GaAlSb2 (P-4m2), Ir on Al's site, an ordered alloy by G0W0@r²SCAN + r²SCAN+rVV10 relaxation energies (remark: spin-orbit coupling matters here, and is left out; less sure for a partly filled d or f shell; a lower state may be missing; not converged with the cell's size; not checked against measurements) → transition level above valence band (+1/0) 0.48 eV, transition level above valence band (0/-1) 0.83 eV
reaction of SiF₄ with CH₃CH₂OH to form SiF₃OCH₂CH₃ and HF in the gas phase by ωB97M-V//ωB97X-D3(BJ) (remark: this method missed its lab check on activation energies) → activation enthalpy at 298 K (from separated reactants, singlet path) 67.9 kJ/mol
α-Al2O3 (R-3c), C on Al's site next to F on O's site, charge +3, spin 1/2, about C1 symmetry, nucleus: O with 4 Al at 1.87 to 2.06 Å, 2.43 Å from the atom with the most spin by HSE (remark: the sign means little, as η is near 1) → quadrupole coupling eQVzz/h of ¹⁷O 1.13 MHz, field-gradient asymmetry η 0.95
bare, unpassivated (001) surface of the C54 polymorph of TiSi₂, F atom (in F4Ta; bonded to Ta, and to Ti of the surface; one of 2 alike) of reacted TaF5 (split into F4Ta (on Si and Ti) and F (on Ti)), adsorbate coverage of 0.64 per nm² by r²SCAN on r²SCAN+rVV10 geometries (remark: the thin slab distorts; the surface is metastable, as it has a lower form; other products may be lower) → Bader charge of F (ground state) -0.73 e, Bader charge of F (with the core hole, counting its charge) -0.03 e, adsorbate's gain of Bader electrons with the core hole (which overstates the charge transfer) 0.60
(CH3)2NNH2 adsorbed on Ir(111) precovered with 7.8 NH per nm², 1.03 nm² cell by rev-vdW-DF2 (remark: this method missed its lab check on clean surfaces; the layer has a lower arrangement that the search missed) → adsorption energy (negative if bound) -0.77 eV
initially bare wurtzite ZnO(10-10), then modified (O replaced by 2 Cl: 1.5 per nm²), recoil ejection of ZnCl from the surface, kick along the outward normal to the group ZnCl as a whole with ligands that it shared with its neighbours, which has 2 Zn-O, 1 Zn-Cl and 2 Cl-Zn bonds to the surface and whose Zn lies 2.85 Å below the highest atom, 1.34 nm² cell at 0 K, one trajectory after a recoil of 6.541 eV, the departing fragment being the kicked atoms with any ligands that hung on them, less any that have broken away by r²SCAN molecular dynamics → greatest force pulling the departing fragment back 3.28 eV/Å, rise of the departing fragment at the greatest force 0.63 Å
gallium monophosphide (#186), B4 structure, tensile axis ∥ [0001], uniaxial stress state by RPBE (remark: the same calculation in r2SCAN missed its lab check) → ideal tensile strength (first peak of the true stress) 12.5 GPa
amorphous HfO₂ surface at a coverage of 6.7 OH per nm², surface Hf atom (bonded to 6 O, and to Cl of the adsorbate; 3.1 Å below the adsorbate-free surface's top heavy atom) beside the adsorbed product of the step O-H* + ZrCl4 → O-ZrCl3* + HCl, adsorbate coverage of 0.84 per nm² by HSE06 ΔSCF on r²SCAN+rVV10 geometries (remark: its lab check passed, but had no case like this; one small patch, and a learned potential made the glass; its calibration, in a metal, may not carry over; the product may have lower forms; less sure for a transition metal in a compound) → core-level Hf 4f7/2 binding energy (from the vacuum level of the adsorbate-free surface, calibrated to one measured line) 21.07 eV
monoclinic ZrO2 (P21/c), Al on Zr's site next to N on O's site, charge +1, spin 1/2, on the O site with 3 Zr at a mean 2.09 Å, about C1 symmetry, nucleus: Zr with 7 O at 2.01 to 2.37 Å, 2.97 Å from the atom with the most spin by r²SCAN on HSE06 geometries (remark: this charge is never the stable one) → quadrupole coupling eQVzz/h of ⁹¹Zr -38.3 MHz, net spin on the atom (in its Voronoi cell) 0.005 electrons
a-GaZnO (Ga:Zn = 1:2), Ga atom (neighbours O at 1.84, 1.87 and 1.89 Å; nearest metal Zn at 2.57 Å; 2.09 Å from the defect) with the most spin in its sphere at an O vacancy (charge +1; the missing O was bonded to 2 Ga and 1 Zn; nearest metals Zn at 1.4 Å, Ga at 2.1 Å, Ga at 2.5 Å, Ga at 2.7 Å and Ga at 3.3 Å) by LAK on r²SCAN geometries (remark: a learned potential made the glass; this form is never the stable one in HSE06) → net s spin on the atom (in its PAW sphere) 0.102 electrons, net p spin on the atom (in its PAW sphere) 0.121 electrons, net d spin on the atom (in its PAW sphere) 0.004 electrons
single Au atom adsorbed at an A-type, square-microfaceted step of Zn(0001) by transition-state theory on RPBE with r²SCAN+rVV10's prefactor (remark: the same calculation in r2SCAN+rVV10 missed its lab check on barriers; only a scale, as the barrier is under 3 kT) → rate per path of descending the step by a hop (25 °C) 7.8e+11 s⁻¹, rate per path of descending the step by a hop (100 °C) 8.5e+11 s⁻¹, rate per path of descending the step by a hop (250 °C) 9.3e+11 s⁻¹, rate per path of descending the step by a hop (400 °C) 9.7e+11 s⁻¹
Ga vacancy near the interface of Al₂O₃ on In₀.₅Ga₀.₅As(001) with As surface termination, 5.4 Å from interface 2 on the In₀.₅Ga₀.₅As side, lower As-terminated In₀.₅Ga₀.₅As (001) abutting Al₂O₃, 4×As coordination by HISS (remark: one site in one model; a metastable level in HSE06; the same calculation in HSE06 missed its lab check) → transition level above valence band of In0.5Ga0.5As (-2/-3) 0.84 eV